Simulation summary

| compound | symmetry | system | method | remark | result |
|---|---|---|---|---|---|
| Rh4Au | I4/m | - | PBEsol | - | average volume per atom 14.2 Å³/atom |
| CsRbCdZrO4 | I-4 | - | PBEsol | - | bulk modulus 42 GPa |
| Ge2BiAsTe5 | Cm | - | r2SCAN | without LO-TO splitting | ω_max(Γ) 192 cm⁻¹ |
| L21 TiCo2Al | - | +1% uniaxial strain along [110] | SevenNet-l3i5 (machine-learned potential) | - | average volume per atom 12.5 Å³/atom |
| ordered Ba0.5Sr0.5Au | P4/mmm | - | r2SCAN | - | average volume per atom 29.7 Å³/atom |
| Cu2CdSnSe2Te2 | Fmm2 | - | HSE06 | - | E_f -0.41 eV atom⁻¹ |
| LiAlSe2O8 | C2/m | - | PBEsol | - | bulk modulus 40 GPa |
| Pd3Te2 | R32 | - | MS-B86bl | - | calculated VBM–CBM gap 0.00 eV |
| SrGe2Br5Cl | Cm | - | PET-MAD-S 1.6 (machine-learned potential) | doubtful: it includes the strain energy of another functional's geometry | E_f -1.31 eV atom⁻¹ |
| Ge3O4 | P21/c | - | r2SCAN+rVV10 | without LO-TO splitting | ω_max(Γ) 797 cm⁻¹ |
| CaYB4 | P6/mmm | - | rev-vdW-DF2 | - | density of states N(E) averaged over approximately EF ± 0.2 eV 0.259 states/eV per atom |
| CoPtSe4 | P2/m | -3% uniaxial strain along [010] | r2SCAN+rVV10 | - | average volume per atom 18.9 Å³/atom |
| ordered Sn0.5Ge0.25Si0.25 | I-42d | - | GFN1-xTB (tight binding) | - | average volume per atom 27.9 Å³/atom |
| YGa3N4 | Pmm2 | - | r2SCAN+D3(BJ) | - | lowest zone-centre optic mode frequency (negative when imaginary) 113.0 cm⁻¹; average high-frequency dielectric constant 6.095; direction-averaged n(0) 2.469 |
| Tl2HSBr | P4mm | - | HSE06 | - | calculated Eg^dir 2.337 eV; orientationally averaged effective hole mass (harmonic average) 0.410 mₑ |
| MgZnK2F6 | Fm-3m | - | LDA | doubtful | orientationally averaged effective hole mass (harmonic average) 3.523 mₑ |